Calculated properties

At the r²SCAN with HSE06 band edges level, the AuGa/β-Ga2O3(100) contact (remark: this method failed its lab check) shows an n-type Schottky barrier of 0.21 eV and a p-type Schottky barrier of 3.97 eV.
At the r²SCAN+rVV10 with HSE06 band edges level, P63/mmc Ti2AlC(0001) on P4/nmm BaHCl(001) (remark: this method failed a lab check: a barrier's change between two metals on one substrate) shows an n-type Schottky barrier of 0.57 eV and a p-type Schottky barrier of 3.87 eV.
At the r²SCAN+rVV10 with HSE06 band edges level, the hexagonal close-packed Lu(0001)/SiC(110) [F-43m] contact (remark: this method failed a lab check: a barrier's change between two metals on one substrate) shows an n-type Schottky barrier of 0.93 eV and a p-type Schottky barrier of 1.30 eV.
At the r²SCAN with hybrid band edges level, an amorphous Nb0.9Sr0.1O2.35 gate dielectric on GaN (remark: a learned potential made the glass; this method failed a lab check: barrier for electrons) shows a conduction-band offset ΔE_c (Nb0.9Sr0.1O2.35 minus GaN) of 0.774 eV.
According to r²SCAN+rVV10 with HSE06 band edges, the bcc Cr(110)/trigonal B2O3(01-11) contact (remark: this method failed a lab check: a barrier's change between two metals on one substrate) has an n-type Schottky barrier of 3.02 eV and a p-type Schottky barrier of 5.49 eV.
At the r²SCAN with HSE06 band edges level, Ni5Ga3 on Si(001) (remark: this method failed its lab check) shows an n-type Schottky barrier of 0.48 eV and a p-type Schottky barrier of 0.64 eV.
According to r²SCAN+rVV10 with HSE06 band edges, the C49 ZrSi2(001)/stannite-type Cu2CdGeTe4(110) contact (remark: this method failed a lab check: a barrier's change between two metals on one substrate) has an n-type Schottky barrier of 0.24 eV and a p-type Schottky barrier of 0.28 eV.
At the r²SCAN+rVV10 with HSE06 band edges level, Sb(0001) on top of Li3PO4(010) shows an n-type Schottky barrier of 4.97 eV.
At the r²SCAN with HSE06 band edges level, the YPd3/β-Ga2O3(001) contact (remark: this method failed its lab check) shows an n-type Schottky barrier of 0.15 eV and a p-type Schottky barrier of 4.04 eV.
At the r²SCAN+rVV10 with HSE06 band edges level, a Pt(111) contact to monolayer ZrS3 (remark: this method failed a lab check: a barrier's change between two contacts, against spectra) shows an n-type Schottky barrier of 0.219 eV and a p-type Schottky barrier of 1.805 eV.
At the r²SCAN+rVV10 with HSE06 band edges level, the cubic HfN(100)/tetragonal Sr4As2O(001) contact (remark: this method failed a lab check: a barrier's change between two metals on one substrate) shows an n-type Schottky barrier of -0.10 eV and a p-type Schottky barrier of 1.85 eV.
According to r²SCAN+rVV10 with HSE06 band edges, the body-centered cubic Mo(110)/tetragonal AgGaS2(110) contact (remark: this method failed a lab check: a barrier's change between two metals on one substrate) has an n-type Schottky barrier of 0.28 eV and a p-type Schottky barrier of 1.99 eV.